Relaxed structures from a DFT study of Hf on Al's site next to N on O's site in Al2O3 (C2/m)

They can include metastable forms and reference structures, such as a clean host or a free molecule. Learned potentials proposed many of the starting structures, and made any amorphous part.

A periodic cell (Al75HfNO113, charge -2), relaxed in DD-r2SCAN (33.2% exact exchange):
190
Lattice="1.3586 11.5454 -5.41 -10.3475 5.7727 -5.41 3.1359 7.2159 10.82" pbc="T T T"
Al -8.306 17.291 -9.21
O -7.95 11.542 -7.525
O -7.929 14.437 -7.526
O -7.924 17.329 -7.514
Al -5.171 12.966 -7.035
Al -5.139 15.87 -7.008
O -4.247 14.399 -6.778
O -4.25 11.518 -6.745
Al -8.27 10.104 -6.39
Al -8.254 12.992 -6.402
Al -2.413 14.452 -6.36
Al -8.244 15.891 -6.396
O -6.443 10.094 -5.778
O -0.569 11.48 -5.79
O -6.448 12.977 -5.788
O -6.431 15.876 -5.771
O -6.434 18.762 -5.755
O -8.397 8.647 -5.057
O -2.565 10.064 -5.061
O -8.403 11.552 -5.062
O -2.59 12.884 -5.085
O -8.408 14.45 -5.054
N -2.681 15.873 -5.073
Al -0.719 12.855 -4.487
Al -6.592 5.762 -4.424
Al -6.592 8.657 -4.436
Al -0.732 10.049 -4.435
Al -6.593 11.546 -4.437
Al -6.617 14.424 -4.427
Al -6.61 17.339 -4.417
Al -6.577 20.199 -4.389
O -4.778 8.655 -4.106
O 1.11 10.077 -4.105
O -4.781 11.539 -4.104
O 1.135 12.961 -4.1
O -4.837 14.378 -4.09
O -4.828 17.366 -4.083
Al -3.849 7.209 -3.809
Al -3.844 10.1 -3.826
Al -3.829 12.985 -3.825
Al -3.966 15.871 -3.834
O -6.913 4.318 -3.303
O -6.924 7.218 -3.314
O -1.045 8.632 -3.3
O -6.921 10.103 -3.311
O -1.024 11.44 -3.315
O -6.955 12.977 -3.304
O -1.123 14.02 -3.251
O -6.916 15.877 -3.29
O -6.923 18.766 -3.266
O -6.885 21.656 -3.273
O -3.401 4.327 -2.142
O -3.462 7.224 -2.127
O -9.213 8.655 -2.087
O -3.468 10.109 -2.131
O -3.494 12.982 -2.118
O -3.605 15.871 -2.12
O -3.488 18.764 -2.112
Al -0.673 2.878 -1.581
Al -0.673 5.802 -1.583
Al -6.543 7.225 -1.611
Al -0.635 8.705 -1.613
Al -6.529 10.111 -1.614
Al -0.634 11.638 -1.627
Al -6.547 12.987 -1.608
Al -0.687 14.623 -1.644
Al -6.516 15.876 -1.592
Al -0.689 17.138 -1.647
Al -6.515 18.768 -1.583
Al -6.503 21.652 -1.586
O -5.606 5.795 -1.371
O 0.243 4.338 -1.288
O 0.283 7.247 -1.328
O -5.61 8.671 -1.34
O 0.285 10.155 -1.321
O -5.608 11.551 -1.324
O 0.284 13.079 -1.293
O -5.621 14.417 -1.297
O -5.613 17.326 -1.278
O -5.584 20.21 -1.298
Al -3.772 5.749 -0.952
Al -3.782 8.665 -1.011
Al -3.773 11.555 -0.999
Al 2.082 13.017 -0.964
Al -3.779 14.432 -0.995
O 0.445 15.882 -1.015
Al -3.772 17.312 -0.993
Al -3.752 20.197 -0.996
O -1.935 2.737 -0.372
O -1.935 5.925 -0.373
O -1.926 8.732 -0.394
O -1.933 11.579 -0.386
O -7.763 10.113 -0.331
O -7.791 13.007 -0.339
O -1.967 14.439 -0.34
O -1.968 17.314 -0.341
O -3.946 7.319 0.319
O -3.921 10.143 0.339
O 1.942 11.555 0.372
O -3.928 12.989 0.355
O 1.995 14.413 0.425
O -3.942 15.873 0.37
O -3.93 18.764 0.358
O -3.905 21.637 0.352
Al -2.075 7.357 0.914
Al -2.085 10.169 0.957
Al -7.938 11.563 1.017
Al -2.097 13.023 0.96
Al -2.12 15.874 0.978
Al -2.105 18.737 0.959
Hf -2.256 4.334 1.321
O -0.224 7.244 1.307
O -6.12 8.664 1.325
O -0.253 10.131 1.304
O -6.118 11.552 1.325
O -0.274 13.006 1.326
O -6.126 14.434 1.328
O -6.136 17.317 1.331
O -0.288 18.755 1.319
O -6.122 20.198 1.315
O -0.151 4.332 1.392
O -0.31 15.876 1.4
Al 0.717 2.853 1.635
Al 0.719 5.81 1.638
Al -5.174 7.213 1.589
Al 0.674 8.69 1.613
Al -5.185 10.105 1.59
Al 0.662 11.572 1.605
Al -5.189 12.995 1.599
Al 0.66 14.449 1.591
Al -5.203 15.877 1.608
Al 0.648 17.313 1.586
Al -5.195 18.753 1.6
Al -5.174 21.629 1.598
O -2.383 8.774 2.084
O -2.405 11.582 2.1
O -2.445 14.432 2.122
O -2.455 17.312 2.115
O -2.432 20.186 2.089
O -2.485 6.194 2.154
O 1.13 5.788 3.328
O 1.055 8.66 3.311
O -4.8 10.103 3.288
O 1.049 11.542 3.302
O -4.795 12.987 3.294
O 1.048 14.425 3.299
O -4.811 15.882 3.302
O 1.043 17.308 3.289
O 1.031 20.191 3.288
Al -2.001 8.578 3.776
Al -2.011 11.51 3.794
Al -2.018 14.408 3.802
Al -2.037 17.293 3.796
O -1.081 7.138 4.114
O -1.09 10.063 4.092
O -6.923 11.543 4.103
O -1.089 12.965 4.093
O -6.92 14.431 4.097
O -1.102 15.856 4.102
Al 0.729 10.094 4.434
Al -5.1 11.54 4.417
Al 0.734 12.985 4.426
Al -5.108 14.43 4.422
Al 0.727 15.868 4.415
Al 0.714 18.752 4.403
Al 0.82 4.335 4.467
Al 0.716 7.202 4.452
O -3.295 8.641 5.023
O -3.291 11.532 5.035
O -3.296 14.421 5.04
O 2.556 15.856 5.048
O 2.547 10.107 5.058
O 2.547 12.99 5.059
O 0.633 5.813 5.839
O 0.575 8.665 5.788
O 0.576 11.542 5.773
O -5.259 12.969 5.767
O 0.572 14.42 5.774
Al 2.396 8.661 6.403
Al -3.453 10.087 6.384
Al 2.389 11.539 6.411
Al 2.393 14.412 6.402
O -1.638 10.1 6.712
O -1.638 12.981 6.709
Al -0.717 8.653 7.013
Al -0.704 11.54 7.01
O 2.107 7.231 7.546
O 2.093 10.099 7.534
O 2.09 12.985 7.532
Al 2.502 7.217 9.227

A periodic cell (Al75HfNO113), relaxed in r2SCAN:
190
Lattice="1.3651 11.64 -5.4524 -10.4439 5.82 -5.4524 3.1743 7.275 10.9047" pbc="T T T"
Al -8.401 17.44 -9.289
O -8.016 11.629 -7.593
O -7.997 14.543 -7.587
O -8 17.451 -7.581
Al -5.226 13.08 -7.078
Al -5.211 16.005 -7.065
O -4.277 11.634 -6.776
O -4.299 14.529 -6.823
Al -8.329 10.178 -6.454
Al -8.32 13.089 -6.457
Al -2.47 14.569 -6.455
Al -8.318 15.996 -6.449
O -6.496 10.177 -5.82
O -0.582 11.607 -5.814
O -6.502 13.085 -5.819
O -6.499 16.003 -5.81
O -6.507 18.926 -5.809
O -8.467 8.712 -5.11
O -2.583 10.168 -5.082
O -8.469 11.648 -5.107
O -2.582 13.044 -5.075
O -8.489 14.552 -5.089
N -2.685 16.005 -5.147
Al -6.66 5.817 -4.455
Al -6.648 8.729 -4.469
Al -0.743 10.147 -4.456
Al -6.651 11.638 -4.464
Al -0.736 12.998 -4.47
Al -6.677 14.541 -4.453
Al -6.676 17.467 -4.446
Al -6.662 20.374 -4.45
O -4.818 8.727 -4.129
O 1.102 10.168 -4.128
O -4.822 11.631 -4.123
O 1.113 13.086 -4.115
O -4.868 14.514 -4.107
O -4.868 17.491 -4.108
Al -3.962 16.003 -3.865
Al -3.881 7.27 -3.835
Al -3.877 10.181 -3.838
Al -3.882 13.091 -3.842
O -6.983 4.362 -3.327
O -6.998 7.287 -3.335
O -1.063 8.709 -3.316
O -6.992 10.183 -3.326
O -1.045 11.585 -3.314
O -7.01 13.08 -3.317
O -6.99 16.003 -3.316
O -7.005 18.929 -3.315
O -6.979 21.829 -3.316
O -1.079 14.367 -3.211
O -3.443 4.365 -2.174
O -3.496 7.278 -2.128
O -3.48 10.186 -2.131
O -3.485 13.093 -2.131
O -3.487 16.003 -2.149
O -3.483 18.914 -2.136
Al -0.647 5.831 -1.628
Al -6.599 7.293 -1.625
Al -0.655 8.725 -1.613
Al -6.58 10.193 -1.618
Al -0.655 11.62 -1.607
Al -6.579 13.097 -1.616
Al -6.579 16.005 -1.612
Al -6.574 18.915 -1.616
Al -6.568 21.82 -1.611
Al -0.64 14.504 -1.518
Al -0.639 17.512 -1.519
O -5.67 5.845 -1.37
O 0.259 16.008 -1.366
O 0.26 4.359 -1.312
O 0.293 7.279 -1.33
O -5.648 8.74 -1.329
O 0.288 10.172 -1.32
O -5.64 11.644 -1.327
O 0.298 13.058 -1.281
O -5.641 14.551 -1.325
O -5.64 17.459 -1.327
O -5.632 20.366 -1.327
Al -3.838 5.801 -1.002
Al -3.805 8.731 -0.997
Al -3.797 11.643 -0.999
Al 2.128 13.081 -0.982
Al -3.8 14.551 -1.007
Al -3.799 17.458 -1.01
Al -3.789 20.366 -1.004
O -1.929 2.798 -0.388
O -1.931 5.929 -0.39
O -1.949 8.761 -0.367
O -7.866 10.193 -0.36
O -1.955 11.65 -0.367
O -7.862 13.102 -0.355
O -1.964 14.551 -0.342
O -1.964 17.46 -0.344
O -3.949 7.325 0.374
O -3.951 10.202 0.363
O 1.958 11.641 0.371
O -3.951 13.098 0.364
O 1.944 14.566 0.368
O -3.952 16.003 0.358
O -3.951 18.908 0.357
O -3.945 21.818 0.356
Al -2.104 7.372 0.979
Al -2.113 10.222 0.991
Al -8.023 11.641 1.003
Al -2.125 13.107 1.008
Al -2.131 16.008 1.012
Al -2.128 18.914 1.001
Hf -2.205 4.365 1.091
O -0.255 7.285 1.337
O -6.19 8.736 1.326
O -0.269 10.205 1.322
O -6.184 11.64 1.324
O -0.278 13.112 1.334
O -6.179 14.546 1.322
O -0.278 16.011 1.315
O -6.179 17.455 1.32
O -0.284 18.911 1.332
O -6.173 20.364 1.321
O -0.121 4.366 1.36
Al 0.743 2.874 1.629
Al 0.741 5.858 1.632
Al -5.25 7.277 1.607
Al 0.67 8.753 1.619
Al -5.244 10.185 1.608
Al 0.666 11.658 1.616
Al -5.242 13.091 1.609
Al 0.666 14.561 1.627
Al -5.243 16.001 1.605
Al 0.663 17.463 1.628
Al -5.239 18.908 1.604
Al -5.227 21.812 1.611
O -2.411 8.785 2.135
O -2.432 11.659 2.134
O -2.44 14.557 2.142
O -2.444 17.458 2.139
O -2.453 20.359 2.12
O -2.444 6.004 2.24
O 1.078 2.898 3.346
O 1.074 5.839 3.35
O 1.072 8.745 3.326
O -4.836 10.181 3.313
O 1.072 11.65 3.32
O -4.83 13.086 3.313
O 1.065 14.559 3.33
O -4.843 16.002 3.311
O 1.062 17.458 3.331
O 1.045 20.365 3.325
Al -2.024 8.755 3.843
Al -2.03 11.65 3.841
Al -2.024 14.549 3.845
Al -2.032 17.454 3.842
O -1.084 10.204 4.131
O -6.99 11.63 4.125
O -1.085 13.098 4.127
O -6.978 14.53 4.121
O -1.09 16.004 4.129
O -1.068 7.318 4.171
Al -5.142 14.539 4.446
Al 0.759 4.369 4.463
Al 0.763 7.298 4.476
Al 0.754 10.198 4.459
Al -5.149 11.633 4.45
Al 0.753 13.099 4.459
Al 0.747 16.005 4.468
Al 0.738 18.915 4.462
O -3.323 8.725 5.08
O 2.581 10.188 5.09
O -3.322 11.636 5.083
O 2.583 13.097 5.087
O -3.317 14.542 5.081
O 2.585 15.996 5.092
O 0.582 5.82 5.826
O 0.595 8.737 5.83
O 0.594 11.642 5.811
O -5.31 13.085 5.811
O 0.59 14.545 5.824
Al -3.485 10.183 6.448
Al 2.424 11.636 6.447
Al 2.428 14.538 6.446
Al 2.424 8.729 6.453
O -1.647 10.18 6.765
O -1.648 13.095 6.766
Al -0.707 11.638 7.045
Al -0.709 8.729 7.071
O 2.104 7.273 7.589
O 2.12 10.181 7.581
O 2.12 13.091 7.578
Al 2.517 7.263 9.292
Al 2.529 10.161 9.279

A periodic cell (Al75HfNO113, charge -1, net moment 1 μB), relaxed in r2SCAN:
190
Lattice="1.3651 11.64 -5.4524 -10.4439 5.82 -5.4524 3.1743 7.275 10.9047" pbc="T T T"
Al -8.391 17.432 -9.286
O -8.019 11.63 -7.589
O -8.001 14.546 -7.587
O -8.001 17.458 -7.576
Al -5.221 13.079 -7.082
Al -5.195 16.003 -7.062
O -4.287 11.623 -6.787
O -4.29 14.524 -6.822
Al -8.327 13.091 -6.456
Al -8.342 10.181 -6.448
Al -2.445 14.57 -6.421
Al -8.318 16.006 -6.448
O -6.502 10.175 -5.822
O -0.581 11.583 -5.827
O -6.506 13.084 -5.826
O -6.494 16.005 -5.813
O -6.503 18.923 -5.806
O -8.473 8.715 -5.103
O -2.589 10.154 -5.091
O -8.477 11.645 -5.104
O -2.602 13.01 -5.097
O -8.484 14.562 -5.092
N -2.693 16.005 -5.12
Al -6.655 5.812 -4.456
Al -6.653 8.727 -4.468
Al -0.741 10.134 -4.462
Al -6.655 11.638 -4.467
Al -0.726 12.97 -4.502
Al -6.677 14.542 -4.457
Al -6.675 17.475 -4.448
Al -6.654 20.372 -4.44
O -4.821 8.725 -4.134
O 1.112 10.16 -4.134
O -4.827 11.63 -4.129
O 1.134 13.069 -4.128
O -4.877 14.506 -4.114
O -4.873 17.502 -4.11
Al -3.986 16.003 -3.863
Al -3.884 7.269 -3.834
Al -3.881 10.18 -3.848
Al -3.878 13.089 -3.849
O -6.978 4.358 -3.325
O -6.99 7.279 -3.336
O -1.059 8.703 -3.32
O -6.988 10.184 -3.331
O -1.036 11.55 -3.328
O -7.015 13.082 -3.324
O -6.987 16.006 -3.315
O -7.001 18.928 -3.305
O -6.969 21.832 -3.309
O -1.093 14.204 -3.246
O -3.433 4.364 -2.159
O -3.494 7.281 -2.133
O -9.329 8.718 -2.111
O -3.492 10.19 -2.14
O -3.509 13.093 -2.133
O -3.572 16.003 -2.138
O -3.504 18.916 -2.133
Al -0.673 2.895 -1.597
Al -0.673 5.836 -1.599
Al -6.596 7.287 -1.623
Al -0.645 8.747 -1.619
Al -6.582 10.194 -1.623
Al -0.643 11.669 -1.623
Al -6.596 13.095 -1.618
Al -0.675 14.597 -1.59
Al -6.583 16.007 -1.607
Al -0.676 17.421 -1.592
Al -6.578 18.921 -1.606
Al -6.565 21.825 -1.606
O -5.657 5.843 -1.37
O 0.25 4.365 -1.302
O 0.288 7.287 -1.334
O -5.654 8.741 -1.339
O 0.29 10.2 -1.324
O -5.65 11.646 -1.33
O 0.289 13.12 -1.284
O -5.662 14.544 -1.315
O 0.36 16.01 -1.259
O -5.657 17.465 -1.307
O -5.634 20.371 -1.319
Al -3.811 5.799 -0.97
Al -3.811 8.734 -1.007
Al -3.802 11.646 -1.004
Al 2.115 13.101 -0.981
Al -3.815 14.551 -1.004
Al -3.811 17.458 -1.004
Al -3.788 20.365 -1.006
O -1.947 2.771 -0.366
O -1.947 5.959 -0.368
O -1.945 8.789 -0.384
O -7.851 10.195 -0.351
O -1.951 11.665 -0.379
O -1.976 17.455 -0.351
O -7.865 13.107 -0.348
O -1.975 14.558 -0.349
O -3.967 7.361 0.35
O -3.953 10.219 0.353
O 1.96 11.648 0.373
O -3.956 13.101 0.362
O 1.974 14.558 0.389
O -3.965 16.003 0.368
O -3.957 18.91 0.36
O -3.94 21.814 0.355
Al -2.091 7.403 0.945
Al -2.105 10.242 0.979
Al -8.019 11.648 1.011
Al -2.118 13.118 0.988
Al -2.134 16.007 0.998
Al -2.124 18.906 0.986
Hf -2.261 4.367 1.259
O -0.232 7.303 1.324
O -6.185 8.739 1.33
O -0.258 10.214 1.319
O -6.18 11.644 1.328
O -0.275 13.114 1.336
O -6.182 14.547 1.331
O -0.286 16.01 1.335
O -6.186 17.456 1.331
O -0.286 18.911 1.332
O -6.173 20.361 1.322
O -0.149 4.367 1.385
Al 0.726 2.875 1.634
Al 0.726 5.858 1.637
Al -5.239 7.279 1.603
Al 0.68 8.762 1.623
Al -5.238 10.188 1.604
Al 0.67 11.665 1.619
Al -5.24 13.096 1.61
Al 0.669 14.564 1.617
Al -5.249 16.002 1.615
Al 0.66 17.462 1.614
Al -5.241 18.905 1.609
Al -5.222 21.806 1.61
O -2.402 8.825 2.117
O -2.426 11.672 2.126
O -2.445 14.556 2.138
O -2.452 17.456 2.132
O -2.45 20.357 2.114
O -2.459 6.171 2.203
O 1.111 5.842 3.346
O 1.069 8.742 3.334
O -4.837 10.183 3.312
O 1.068 11.646 3.327
O -4.831 13.09 3.315
O 1.061 14.553 3.327
O -4.846 16.006 3.319
O 1.056 17.452 3.322
O 1.046 20.361 3.323
Al -2.016 8.709 3.825
Al -2.025 11.63 3.834
Al -2.028 14.539 3.838
Al -2.042 17.446 3.834
O -1.088 10.179 4.131
O -6.984 11.634 4.128
O -1.09 13.087 4.128
O -6.98 14.54 4.124
O -1.098 15.996 4.127
O -1.081 7.259 4.168
Al -5.144 11.633 4.45
Al 0.796 4.37 4.471
Al 0.745 7.281 4.478
Al 0.746 10.19 4.467
Al 0.748 13.097 4.463
Al -5.148 14.543 4.451
Al 0.742 16.002 4.461
Al 0.729 18.91 4.451
O -3.32 8.718 5.07
O 2.575 10.189 5.098
O -3.318 11.63 5.079
O 2.577 13.098 5.096
O -3.319 14.54 5.08
O 2.584 15.99 5.089
O 0.607 5.831 5.846
O 0.589 8.736 5.834
O 0.59 11.64 5.819
O -5.301 13.077 5.81
O 0.586 14.542 5.823
Al -3.479 10.177 6.443
Al 2.421 8.731 6.458
Al 2.419 11.634 6.463
Al 2.424 14.531 6.454
O -1.646 10.183 6.768
O -1.645 13.09 6.767
Al -0.713 8.728 7.074
Al -0.704 11.636 7.063
O 2.113 7.278 7.596
O 2.117 10.18 7.594
O 2.117 13.09 7.592
Al 2.525 7.268 9.294

A periodic cell (Al75HfNO113, charge -2), relaxed in r2SCAN:
190
Lattice="1.3651 11.64 -5.4524 -10.4439 5.82 -5.4524 3.1743 7.275 10.9047" pbc="T T T"
Al -8.39 17.434 -9.283
O -8.028 11.636 -7.584
O -8.007 14.555 -7.586
O -8.003 17.47 -7.574
Al -5.221 13.074 -7.088
Al -5.19 16 -7.062
O -4.294 11.613 -6.796
O -4.29 14.519 -6.828
Al -8.333 13.099 -6.453
Al -8.35 10.186 -6.442
Al -2.437 14.572 -6.409
Al -8.323 16.021 -6.448
O -6.507 10.176 -5.823
O -0.581 11.573 -5.836
O -6.51 13.084 -5.833
O -6.494 16.006 -5.817
O -6.497 18.916 -5.801
O -8.477 8.718 -5.095
O -2.592 10.147 -5.099
O -8.482 11.646 -5.1
O -2.617 12.992 -5.123
O -8.485 14.568 -5.092
N -2.7 16.003 -5.112
Al -6.654 5.809 -4.457
Al -6.656 8.728 -4.467
Al -0.743 10.132 -4.466
Al -6.656 11.64 -4.469
Al -0.729 12.963 -4.523
Al -6.677 14.544 -4.46
Al -6.671 17.48 -4.451
Al -6.641 20.365 -4.423
O -4.824 8.725 -4.138
O 1.115 10.16 -4.137
O -4.828 11.633 -4.136
O 1.139 13.067 -4.133
O -4.88 14.499 -4.123
O -4.871 17.506 -4.117
Al -3.884 10.182 -3.856
Al -3.87 13.091 -3.855
Al -3.996 16.001 -3.865
Al -3.888 7.268 -3.839
O -6.976 4.354 -3.328
O -6.986 7.276 -3.338
O -1.058 8.704 -3.324
O -6.984 10.186 -3.335
O -1.037 11.537 -3.339
O -7.016 13.085 -3.328
O -1.133 14.142 -3.28
O -6.98 16.007 -3.315
O -6.985 18.92 -3.291
O -6.951 21.834 -3.299
O -3.433 4.362 -2.159
O -3.496 7.283 -2.144
O -9.296 8.725 -2.107
O -3.502 10.192 -2.148
O -3.525 13.089 -2.135
O -3.639 16.001 -2.135
O -3.52 18.918 -2.13
Al -0.699 14.745 -1.656
Al -0.701 17.276 -1.659
Al -0.679 2.902 -1.593
Al -0.678 5.849 -1.595
Al -6.598 7.282 -1.622
Al -0.64 8.775 -1.624
Al -6.585 10.193 -1.626
Al -0.64 11.731 -1.639
Al -6.605 13.093 -1.619
Al -6.573 16.006 -1.605
Al -6.572 18.922 -1.596
Al -6.561 21.829 -1.599
O -5.655 5.841 -1.378
O 0.245 4.374 -1.298
O 0.286 7.305 -1.338
O -5.66 8.741 -1.348
O 0.286 10.237 -1.33
O -5.657 11.645 -1.333
O 0.282 13.187 -1.305
O -5.671 14.535 -1.306
O -5.663 17.469 -1.287
O -5.634 20.376 -1.309
Al -3.803 5.795 -0.959
Al -3.817 8.735 -1.02
Al -3.807 11.649 -1.008
Al 2.097 13.123 -0.975
Al -3.814 14.55 -1.003
O 0.451 16.012 -1.036
Al -3.806 17.454 -1.001
Al -3.786 20.362 -1.005
O -1.953 2.756 -0.378
O -1.952 5.976 -0.38
O -1.945 8.804 -0.397
O -1.951 11.672 -0.389
O -7.833 10.195 -0.335
O -7.862 13.114 -0.342
O -1.987 14.555 -0.34
O -1.988 17.458 -0.341
O -3.98 7.377 0.324
O -3.955 10.225 0.344
O 1.96 11.65 0.375
O -3.963 13.095 0.359
O 2.012 14.53 0.427
O -3.976 16.003 0.375
O -3.964 18.919 0.362
O -3.938 21.814 0.356
Al -2.091 7.414 0.921
Al -2.103 10.251 0.967
Al -8.009 11.658 1.026
Al -2.114 13.129 0.971
Al -2.138 16.005 0.989
Al -2.122 18.892 0.969
Hf -2.277 4.369 1.333
O -0.226 7.303 1.316
O -6.174 8.736 1.335
O -0.254 10.213 1.314
O -6.172 11.647 1.335
O -0.275 13.112 1.335
O -6.18 14.552 1.338
O -6.189 17.46 1.34
O -0.289 18.909 1.328
O -6.175 20.364 1.325
O -0.159 4.367 1.398
O -0.31 16.006 1.405
Al 0.719 2.877 1.646
Al 0.721 5.856 1.649
Al -5.222 7.273 1.601
Al 0.68 8.76 1.625
Al -5.231 10.188 1.603
Al 0.669 11.666 1.617
Al -5.236 13.101 1.611
Al 0.666 14.566 1.603
Al -5.249 16.007 1.621
Al 0.655 17.456 1.598
Al -5.242 18.908 1.612
Al -5.22 21.807 1.61
O -2.401 8.842 2.102
O -2.423 11.676 2.118
O -2.462 14.55 2.141
O -2.472 17.454 2.134
O -2.449 20.352 2.107
O -2.502 6.237 2.168
O 1.066 8.731 3.336
O -4.84 10.185 3.313
O 1.061 11.637 3.327
O -4.835 13.093 3.319
O 1.059 14.544 3.324
O -4.851 16.011 3.327
O 1.054 17.45 3.314
O 1.042 20.357 3.313
O 1.144 5.837 3.35
Al -2.013 8.65 3.806
Al -2.022 11.606 3.825
Al -2.031 14.527 3.833
Al -2.049 17.436 3.828
O -1.089 7.195 4.144
O -1.095 10.146 4.125
O -6.98 11.638 4.135
O -1.094 13.073 4.127
O -6.976 14.549 4.129
O -1.107 15.987 4.135
Al 0.737 15.999 4.449
Al 0.723 18.907 4.436
Al 0.834 4.37 4.495
Al 0.724 7.261 4.483
Al 0.74 10.177 4.467
Al -5.141 11.634 4.45
Al 0.745 13.092 4.459
Al -5.149 14.548 4.456
O -3.319 8.713 5.062
O 2.575 10.19 5.097
O -3.316 11.626 5.074
O 2.574 13.097 5.098
O -3.321 14.539 5.079
O 2.582 15.987 5.088
O 0.586 8.736 5.833
O 0.588 11.637 5.819
O -5.299 13.075 5.813
O 0.583 14.538 5.82
O 0.644 5.86 5.883
Al -3.476 10.17 6.436
Al 2.423 8.732 6.454
Al 2.417 11.634 6.463
Al 2.421 14.53 6.454
O -1.646 10.183 6.764
O -1.646 13.087 6.762
Al -0.718 8.725 7.068
Al -0.704 11.634 7.066
O 2.132 7.29 7.606
O 2.119 10.182 7.593
O 2.117 13.092 7.592
Al 2.534 7.276 9.3
